Calculated properties

With DFT-r2SCAN, we obtain for Rb3Tl2O4 in C2/c an average net Bader charge per Rb atom of 0.82 e, an average net Bader charge per Tl atom of 1.13 e and an average net Bader charge per O atom of -1.18 e.